DFT results

With SG4, we obtain for NiRu2 in P-3m1 a calculated E_g of 0.00 eV.